{"compound": "wurtzite GaN", "system": "Mo at an interstitial site, charge +2, spin 1, about Cs symmetry, nucleus: Ga with 4 N at 1.93 to 1.96 Å, 3.88 Å from the atom with the most spin", "method": "r2SCAN on HSE06 geometries", "quadrupole coupling eQVzz/h of ⁶⁹Ga [MHz]": 5.05, "net spin on the atom (in its Voronoi cell) [electrons]": 0.014}
{"compound": "beta-Ga2O3", "space_group": "C2/m", "system": "Be on Ga's site next to Li on Ga's site, charge 0, spin 1/2, on the Ga site with 4 O at a mean 1.84 Å and the Ga site with 4 O at a mean 1.84 Å, about C1 symmetry, nucleus: Ga with 6 O at 1.94 to 2.09 Å, 3.23 Å from the atom with the most spin", "method": "r2SCAN on HSE06 geometries", "quadrupole coupling eQVzz/h of ⁶⁹Ga [MHz]": -19.6, "net spin on the atom (in its Voronoi cell) [electrons]": -0.003}
{"compound": "corundum (Al2O3)", "system": "Ga incorporated on the Al sublattice paired with C incorporated on the Al sublattice, charge +2, spin 1/2, about C1 symmetry, nucleus: Ga with 5 O at 1.81 to 2.12 Å, part of the defect, 4.26 Å from the atom with the most spin", "method": "PBEsol on HSE06 geometries", "quadrupole coupling eQVzz/h of ⁶⁹Ga [MHz]": 29.9, "net spin on the atom (in its Voronoi cell) [electrons]": 0.001}
{"compound": "rutile GeO2", "space_group": "P42/mnm", "system": "Ga on Ge's site next to Ga on Ge's site, charge 0, spin 1, about Cs symmetry, nucleus: Ga with 6 O at 1.89 to 2.06 Å, part of the defect, 2.06 Å from the atom with the most spin", "method": "hybrid DFT (HSE06)", "quadrupole coupling eQVzz/h of ⁶⁹Ga [MHz]": -14.6, "field-gradient asymmetry η": 0.39, "net spin on the atom (in its Voronoi cell) [electrons]": -0.006, "net s spin on the atom (in its PAW sphere) [electrons]": -0.002, "net p spin on the atom (in its PAW sphere) [electrons]": -0.005, "net d spin on the atom (in its PAW sphere) [electrons]": -0.001}